DFT results

tetragonal HfAsSb [P4/nmm, no. 129] was studied in TPSS, where its density of states within about 0.2 eV of the Fermi energy equals 0.316 states/eV per atom.
Within TM, Cr3Si-type PtV$_3$ (+1.5% strain along [110], no Poisson relaxation) is found to have a density of states within about 0.2 eV of the Fermi energy of 1.449 states/eV per atom.
rhombohedral Sc$_4$S [R-3m, no. 166] was studied in HISS, where its density of states within about 0.2 eV of the Fermi energy equals 1.037 states/eV per atom, its second-order elastic constant C$_{11}$ equals 131.6 GPa, its second-order elastic constant C$_{12}$ equals 45.04 GPa, its second-order elastic constant C$_{13}$ equals 24.82 GPa, its second-order elastic constant C$_{33}$ equals 149.4 GPa and its second-order elastic constant C$_{44}$ equals 4.03 GPa.
tetragonal Mg$_2$Sr$_2$SiGe [P4mm, no. 99] ([110] axis strained uniaxially by -1.5%) was studied in DFT (PBEsol), where its density of states within about 0.2 eV of the Fermi energy equals 0.114 states/eV per atom, its E$_{strain}$ equals 1.523 meV atom⁻¹ and its tension-positive uniaxial stress equals -1.280 GPa.
Within DFT (PBEsol), TiPd7 [Fm-3m] is found to have a density of states within about 0.2 eV of the Fermi energy of 1.108 states/eV per atom, an isotropic shear modulus μ (Hill approximation) of 73.37 GPa, a modulus of elasticity (Hill average) of 196.6 GPa, a second-order elastic constant C$_{11}$ of 260.4 GPa, a second-order elastic constant C$_{12}$ of 176.7 GPa and a second-order elastic constant C$_{44}$ of 106.8 GPa.
Within DFT (PBEsol), tetragonal InSb [I4/m, no. 87] (lattice parameters set to InBi values) (remark: doubtful) is found to have a density of states within about 0.2 eV of the Fermi energy of 0.504 states/eV per atom.
SrFe2C2 [I4/mmm] was studied in WC, where its density of states within about 0.2 eV of the Fermi energy equals 0.569 states/eV per atom.
Within HSE03, orthorhombic SnGaZn$_2$Au$_4$La$_2$ [C222, no. 21] is found to have a density of states within about 0.2 eV of the Fermi energy of 0.495 states/eV per atom.
cubic IrTa$_3$ [Pm-3n, no. 223] was studied in DFT-LDA, where its density of states within about 0.2 eV of the Fermi energy equals 0.454 states/eV per atom.
Within MS-B86bl, rhombohedral CuLiBaSi [R3m, no. 160] is found to have a density of states within about 0.2 eV of the Fermi energy of 0.331 states/eV per atom and an average v$_F$ of 4.890 10⁵ m/s.
tetragonal AuAs [I4/mmm, no. 139] (lattice parameters set to AuSb values) was studied in DFT (PBEsol), where its density of states within about 0.2 eV of the Fermi energy equals 0.540 states/eV per atom, its average v$_F$ equals 8.087 10⁵ m/s, its intraband plasma frequency ω$_p$ (isotropic average) equals 7.067 eV, its unscreened plasma energy in the basal plane equals 7.917 eV, its free-carrier plasma energy in the c direction equals 4.947 eV and its direction-averaged ρλ equals 9.495 10⁻¹⁶ Ω m².
Within LDA (VWN), orthorhombic ordered Al$_{0.5}$Ga$_{0.5}$Pd [Cmcm, no. 63] (lattice parameters set to MgPd$_2$Ga values) is found to have a density of states within about 0.2 eV of the Fermi energy of 0.363 states/eV per atom.
Within HSE06 hybrid DFT, orthorhombic AuLa$_2$Si [Pmmm, no. 47] is found to have a density of states within about 0.2 eV of the Fermi energy of 0.457 states/eV per atom, an average v$_F$ of 5.064 10⁵ m/s, an isotropic shear modulus μ (Hill approximation) of 18.64 GPa, a modulus of elasticity (Hill average) of 51.06 GPa, a Poisson's ratio (Voigt–Reuss–Hill average) of 0.370 and a longitudinal sound speed in the polycrystalline material of 3.362 km s⁻¹.
Within DFT (PBEsol), cubic PtSc$_3$O [Pm-3m, no. 221] is found to have a density of states within about 0.2 eV of the Fermi energy of 1.160 states/eV per atom, an isotropic shear modulus μ (Hill approximation) of 52.12 GPa, a modulus of elasticity (Hill average) of 139.1 GPa, a second-order elastic constant C$_{11}$ of 211.8 GPa, a second-order elastic constant C$_{12}$ of 104.3 GPa and a second-order elastic constant C$_{44}$ of 51.08 GPa.
orthorhombic ordered Hf$_{0.5}$Ti$_{0.5}$B$_2$ [Immm, no. 71] was studied in BEEF-vdW, where its density of states within about 0.2 eV of the Fermi energy equals 0.132 states/eV per atom.
trigonal AlInCaGe$_2$ [P3m1, no. 156] (lattice parameters set to SrInAlGe$_2$ values) was studied in DFT (PBEsol), where its density of states within about 0.2 eV of the Fermi energy equals 0.125 states/eV per atom.
Within r2SCAN meta-GGA, LaAuN [P4/nmm] is found to have a density of states within about 0.2 eV of the Fermi energy of 0.278 states/eV per atom, an intraband plasma frequency ω$_p$ (isotropic average) of 3.965 eV, an unscreened plasma energy in the basal plane of 3.898 eV, a free-carrier plasma energy in the c direction of 4.095 eV, a direction-averaged ρλ of 22.15 10⁻¹⁶ Ω m² and a product of resistivity and electron mean free path in the ab plane of 25.54 10⁻¹⁶ Ω m².
Within optB86b-vdW, Pd3Zn [P-6m2] is found to have a density of states within about 0.2 eV of the Fermi energy of 0.957 states/eV per atom and an average v$_F$ of 3.511 10⁵ m/s.
Within DFT (PBEsol), trigonal Co$_2$CaO$_6$ [P-31m, no. 162] ([11-20] axis strained uniaxially by +1.5%) is found to have a density of states within about 0.2 eV of the Fermi energy of 0.547 states/eV per atom, a spin polarization ratio near the Fermi energy of -93.68 %, a max. atomic spin moment m$_s$ of 1.121 μ_B, an E$_{strain}$ of 1.258 meV atom⁻¹ and a tension-positive uniaxial stress of 2.476 GPa.
Within HSEsol, Ge2SSeTe2 [P3m1] (on the lattice of Hf2SSeTe2) is found to have a density of states within about 0.2 eV of the Fermi energy of 0.485 states/eV per atom.
Within WC, hexagonal Sn$_2$Ag$_3$Au$_3$ [P-6m2, no. 187] (lattice parameters set to Ni$_3$Ag$_3$Sn$_2$ values) is found to have a density of states within about 0.2 eV of the Fermi energy of 0.230 states/eV per atom.
Within WC, tetragonal GaMnSi [I4/mmm, no. 139] (+1% equibiaxial strain in (001)) is found to have a density of states within about 0.2 eV of the Fermi energy of 0.575 states/eV per atom.
trigonal PtHfSSe$_3$ [P3m1, no. 156] (at p = 6 GPa) was studied in r2SCAN+D3(BJ), where its density of states within about 0.2 eV of the Fermi energy equals 0.118 states/eV per atom.
Within DFT (PBEsol), tetragonal CuAlCo [I4mm, no. 107] is found to have a density of states within about 0.2 eV of the Fermi energy of 0.498 states/eV per atom, an average v$_F$ of 3.757 10⁵ m/s, an isotropic shear modulus μ (Hill approximation) of 81.01 GPa, a modulus of elasticity (Hill average) of 210.6 GPa, a Poisson's ratio (Voigt–Reuss–Hill average) of 0.300 and a longitudinal sound speed in the polycrystalline material of 6.279 km s⁻¹.